First-principles data

GdIBrCl (C2/m) / r2SCAN+rVV10 (remark: the magnetic order is undecided) / total magnetic moment per atom: 1.75 μB/atom
MoNaO3 (Pm-3m) / r2SCAN+U / total magnetic moment per atom: 0.00 μB/atom
NiCaSi (Pnma) / r²SCAN / total magnetic moment per atom: 0.00 μB/atom
L21 SnTiNi2 / r²SCAN / total magnetic moment per atom: 0.00 μB/atom
PbZr2C (P63/mmc) / r²SCAN / total magnetic moment per atom: 0.00 μB/atom
KHTe (R3m) / r2SCAN+rVV10 / total magnetic moment per atom: 0.00 μB/atom
In2Hf2N (P-3m1) / r²SCAN / total magnetic moment per atom: 0.00 μB/atom
fluorite-type lanthanum dihydride / r2SCAN+rVV10 / total magnetic moment per atom: 0.00 μB/atom
Al12Co (I4/mmm) / r²SCAN / total magnetic moment per atom: 0.00 μB/atom
PdZrSb (Pnma) / r²SCAN / total magnetic moment per atom: 0.00 μB/atom
LaPt2B2C (I4/mmm) / r²SCAN / total magnetic moment per atom: 0.00 μB/atom
SnLaPbF7 (Cm) / r²SCAN / total magnetic moment per atom: 0.00 μB/atom
AuNi4Tm (F-43m) / r²SCAN (remark: 4f moments left out; the magnetic order is undecided) / total magnetic moment per atom: 0.22 μB/atom
Ta2LiO6 (Cmmm) / r²SCAN / total magnetic moment per atom: 0.00 μB/atom
Nb7TiB8S8 (P3m1) / r²SCAN / total magnetic moment per atom: 0.00 μB/atom
quartz-type gallium(III) arsenate / r²SCAN / total magnetic moment per atom: 0.00 μB/atom